Calculated properties

r2SCAN predicts that the sphalerite zinc telluride(110) surface (8.7 Å thin film) has an electron affinity of 3.13 eV. In the lab, ZnTe (F-43m) shows an electron affinity of 3.5 eV (300 K).

LDA predicts that a neutral S-on-Zr antisite in a sheet of ZrS2 (under -0.75% of biaxial strain in its plane, 36-atom cell) (remark: doubtful) has an electron affinity of 5.51 eV.

PBE gives a sheet of Al4TeSeS2 (remark: doubtful) an electron affinity of 3.86 eV.

PBE+D3(BJ) predicts that a sheet of ZrSSe (P3m1) (3 layers) (remark: doubtful) has an electron affinity of 5.23 eV.

optB88-vdW gives a 2D form of PbSnI6 (R3) (layer count 2) an electron affinity of 5.62 eV.

r2SCAN gives the K2NiF4-type rubidium tetrachlorocadmate(100) surface (5.2 Å thin film) an electron affinity of 2.43 eV.

HSE06@PBE gives a 2D form of SnZnSSe (R3m) (1L) (remark: doubtful) an electron affinity of 3.69 eV.

PBE gives the (100) surface of LaAlO3 (I4/mcm) (5.4 Å film) an electron affinity of 2.09 eV.

PBE gives the (11-20) surface of Si2GeSn (P3m1) (4.1 Å film, hydrogen-capped) an electron affinity of 2.85 eV.

HSE06 predicts that a 2D form of GeSb2STe3 (R3m) (1L) (remark: doubtful) has an electron affinity of 4.20 eV.

HSE06@PBE predicts that the ordered Cd0.5Zn0.5Se0.5Te0.5(11-20) surface (R3m) (4.3 Å thin film) has an electron affinity of 3.24 eV.

r2SCAN+rVV10 gives a 2D form of SnO (stannous oxide) (Pmn21) (layer count 2) an electron affinity of 3.10 eV. As measured, SnO (P4/nmm) has an electron affinity of 3.8 eV (printed film about 4 nm thick, UPS).

r2SCAN+D3(BJ) gives a 2D form of Sb2Se2Te (R3m) (layer count 3) (remark: doubtful) an electron affinity of 5.49 eV.

LDA predicts that a 2D form of ordered HfS1.5Se0.5 (Cm) (layer count 2) (remark: doubtful) has an electron affinity of 5.46 eV.

vdW-DF2 gives the orthorhombic bismuth(III) selenide(001) surface (Pnma) (17.1 Å thin film) an electron affinity of 4.47 eV.

HSE06 predicts that the (100) surface of MgGeO3 (magnesium metagermanate) (C2/m) (6.2 Å thin film) has an electron affinity of 3.81 eV.